{"formula": "Ga13O2N11", "sg": "I-4m2", "xc": "PBEsol", "average volume per atom [Å^3/atom]": 12}